Calculated properties

DFT (PBEsol) run on Mo self-diffusion along the Σ13 (510)[001] symmetric tilt grain boundary in bcc Mo (remark: the same calculation in r2SCAN missed its lab check) finished: migration barrier of the Mo vacancy (along [001]) = 1.11 eV, migration barrier of the Mo vacancy (along [1-50]) = 2.72 eV, migration barrier of the Mo self-interstitial (along [001]) = 0.49 eV